r2SCAN meta-GGA run on SiC in P63mc, Cl on C's site at the C core of the basal 90° Shockley partial, 4H polytype, Burgers vector 1/3⟨1-100⟩, line along ⟨11-20⟩, glide plane (0001), core structure: glide set, with the single-period reconstruction, one defect per 12.3 Å of line (remark: this method missed its lab check in Si; the clean core has a lower form, which was corrected for) finished: binding energy to the dislocation (positive if they attract, Fermi level 0.51 eV above the valence band) = 2.14 eV, binding energy to the dislocation (positive if they attract, Fermi level 2.07 eV above the valence band) = 4.76 eV